DFT results

At the r²SCAN ΔSCF on HSE06 geometries level, a Si atom (bonded to 1 O at 1.61 Å, 1 Cl at 2.26 Å and 2 Si at 2.39 to 2.40 Å; bonded to the added Cl; 1.5 Å into the Si from the interface) at a regular Si-Si bond with added Cl (charge +1; 1.5 Å into the Si from the interface) in a stack of atomistic model 2 of SiO<sub>2</sub> on the (001) surface of silicon (remark: atoms' shifts narrowly missed their lab check; one small model of the interface; the named bond stays whole, and another breaks; the frozen core made Si's shifts 12% too large in test molecules) shows a Si 2p core-level shift relative to the mean binding energy inside defect-free Si of 2.46 eV. At the PBEsol ΔSCF on HSE06 geometries level, a Si atom (bonded to 4 C at 1.88 to 1.97 Å; bonded to the added C; 0.7 Å into the 4H-SiC from the interface at the Si face (0001) of 4H-SiC) at interstitial C (charge 0; 1.0 Å into the amorphous SiO2 from the interface at the Si face (0001) of 4H-SiC) in a stack of SiO<sub>2</sub>/4H-SiC (polar faces) (remark: atoms' shifts narrowly missed their lab check; one small model of the interface; a bond of the stack has broken; the frozen core made Si's shifts 12% too large in test molecules) shows a shift in the silicon 2p core-electron binding energy from its mean inside the pristine 4H-SiC of 0.16 eV, an initial-state Si 2p CLS vs. the mean line of the defect-free 4H-SiC interior of 0.09 eV and a screening term in ΔE<sub>B</sub>(Si 2p), with the mean line inside the defect-free 4H-SiC taken as zero of 0.07 eV. At the PBEsol ΔSCF on r²SCAN geometries level, substitutional P on the N site in β-silicon nitride (charge 0, on the N site with 3 Si at 1.73 to 1.74 Å, atom: Si with 3 N at 1.72 to 1.74 Å and 1 P at 2.10 Å, 2.1 Å from the defect) (remark: such values missed their lab check; the frozen core may make Si's shifts 10 to 20% too large) shows a Si 2p binding energy shift with respect to the pristine bulk of -0.65 eV. At the r²SCAN ΔSCF level, a N substitutional in diamond cubic silicon (charge +1, atom: Si with 1 N at 2.02 Å and 3 Si at 2.41 Å, 2.0 Å from the defect) (remark: such values missed their lab check; one k-point can split like atoms by about 0.3 eV; the frozen core may make Si's shifts 10 to 20% too large; less sure, as charge may have moved towards the hole) shows a Si 2p binding energy shift with respect to the pristine bulk of 1.45 eV and a final-state contribution to the Si 2p core-level shift relative to the perfect crystal of -0.03 eV. According to r²SCAN ΔSCF on HSE06 geometries, a Si atom (bonded to 1 H at 1.47 Å and 3 O at 1.61 to 1.64 Å; 3.6 Å into the amorphous SiO2 from the interface) in a stack of SiO<sub>2</sub>/Si<sub>0.75</sub>Ge<sub>0.25</sub>(001) strained to Si (remark: atoms' shifts narrowly missed their lab check; one small model of the interface; the alloy is an ordered stand-in; the frozen core made Si's shifts 12% too large in test molecules; includes this model's interface dipole) has a Si 2p chemical shift from the average binding energy in the bulk-like region of the Si<sub>0.75</sub>Ge<sub>0.25</sub> of 3.75 eV. At the PBEsol ΔSCF on HSE06 geometries level, a Si atom (bonded to 4 O at 1.62 to 1.65 Å; 4.6 Å from the defect's centre; 0.6 Å into the amorphous SiO2 from the interface) at interstitial H (charge +1; 1.5 Å into the amorphous SiO2 from the interface) in a stack of m-HfO<sub>2</sub>(001) on a-SiO<sub>2</sub> (remark: atoms' shifts narrowly missed their lab check; one small model of the interface; the frozen core made Si's shifts 12% too large in test molecules) shows a Si 2p BE shift (reference: mean peak position inside the amorphous SiO<sub>2</sub>, defect absent) of -0.29 eV, an initial-state (IS) core-level shift ΔE<sub>IS</sub> of Si 2p, with the mean binding energy inside the defect-free amorphous SiO<sub>2</sub> taken as zero of 0.25 eV and a total minus initial-state Si 2p BE shift, both measured from the mean line inside the amorphous SiO<sub>2</sub> with the defect absent of -0.54 eV. According to r²SCAN ΔSCF on HSE06 geometries, a Si atom (bonded to 4 N at 1.67 to 1.72 Å; 1.7 Å into the amorphous Si3N4 from the interface) in a stack of SiO2 on Si3N4 (model 2) (remark: atoms' shifts narrowly missed their lab check; one small model of the interface; the frozen core made Si's shifts 12% too large in test molecules) has a Si 2p core-level shift with respect to the mean binding energy in the a-Si<sub>3</sub>N<sub>4</sub> interior of -0.14 eV. At the PBEsol ΔSCF on r²SCAN geometries level, a P–vacancy defect pair (P<sub>Si</sub>–V<sub>C</sub>) in 4H-silicon carbide (4H polytype, charge -1, on the C site with 4 Si at 1.89 Å and the Si site with 4 C at 1.89 to 1.90 Å, atom: Si with 3 C at 1.96 to 2.10 Å and 2 Si at 2.51 to 2.53 Å, 1.4 Å from the defect) (remark: such values missed their lab check; the frozen core may make Si's shifts 10 to 20% too large) shows a ΔE<sub>B</sub>(Si 2p) relative to the same site in the perfect lattice of -0.71 eV and a Si 2p BE shift referenced to the mean over Si sites in the pristine host of -0.69 eV. According to HSE06 ΔSCF on r²SCAN geometries, a H–H defect pair (H<sub>i</sub>–H<sub>i</sub>) in α-quartz silicon dioxide in P3<sub>2</sub>21 (charge 0, atom: Si with 4 O at 1.61 to 1.62 Å, 2.5 Å from the defect) (remark: such values missed their lab check; the frozen core may make Si's shifts 10 to 20% too large) has a Si 2p binding energy shift with respect to the pristine bulk of 0.07 eV. According to HSE06 ΔSCF, a Si atom (bonded to 4 Si at 2.36 to 2.47 Å; 1.9 Å from the defect's centre; 5.9 Å into the Si from the interface) at a Si vacancy (charge -1; spin moment 1 μB; 5.1 Å into the Si from the interface) in a stack of Si<sub>4</sub>O<sub>5</sub>N<sub>2</sub> on (001)-oriented Si (remark: atoms' shifts narrowly missed their lab check; one small model of the interface; the mean of any spin-split line; atoms move off their sites; the defect has rebonded away from its first site; the frozen core made Si's shifts 12% too large in test molecules) has an E<sub>B</sub>(Si 2p, with defect) − E<sub>B</sub>(Si 2p, same atom without defect) of -0.18 eV. According to PBEsol ΔSCF on HSE06 geometries, a Si atom (bonded to 4 O at 1.60 to 1.64 Å; 2.4 Å into the amorphous SiO2 from the Si/SiO2 interface at the channel's lower face) in a stack of HfO<sub>2</sub>/SiO<sub>2</sub> gate stack on Si(110) (remark: atoms' shifts narrowly missed their lab check; one small model of the interface; the frozen core made Si's shifts 12% too large in test molecules; includes this model's interface dipole) has a ΔBE(Si 2p) vs. the mean in the Si interior of 3.27 eV, a Si 2p BE shift due to initial-state effects, relative to the average BE inside the Si of 1.33 eV and a core-hole screening contribution to the Si 2p shift with respect to the average line inside the elemental silicon of 1.94 eV. According to PBEsol ΔSCF on HSE06 geometries, a Si atom (bonded to 4 Si at 2.35 to 2.37 Å; 7.2 Å into the Si from the Si/SiO2 interface at the channel's lower face) in a stack of Al<sub>2</sub>O<sub>3</sub>/SiO<sub>2</sub> gate stack on Si(001) (remark: atoms' shifts narrowly missed their lab check; one small model of the interface; the frozen core made Si's shifts 12% too large in test molecules) has a ΔBE(Si 2p) vs. the mean in the Si interior of 0.00 eV, a Si 2p BE shift due to initial-state effects, relative to the average BE inside the Si of 0.00 eV and a core-hole screening contribution to the Si 2p shift with respect to the average line inside the elemental silicon of 0.00 eV. According to PBEsol ΔSCF on HSE06 geometries, a Si atom (bonded to 3 O at 1.62 to 1.67 Å and 1 Si at 2.52 Å; 1.4 Å from the defect's centre; 2.4 Å into the amorphous SiO2 from the Si0.75Ge0.25/SiO2 interface at the channel's upper face) at an O vacancy (charge 0; 2.2 Å into the amorphous SiO2 from the Si0.75Ge0.25/SiO2 interface at the channel's upper face) in a stack of HfO2/SiO2 on Si0.75Ge0.25(001) strained to Si (remark: atoms' shifts narrowly missed their lab check; one small model of the interface; the alloy is an ordered stand-in; the frozen core made Si's shifts 12% too large in test molecules) has an E<sub>B</sub>(Si 2p, with defect) − E<sub>B</sub>(Si 2p, same atom without defect) of -0.68 eV, an initial-state part of the defect-induced Si 2p BE shift (same atom, with vs. without the defect) of -0.10 eV and a Si 2p ΔBE, final-state part (with defect minus without, same atom) of -0.58 eV.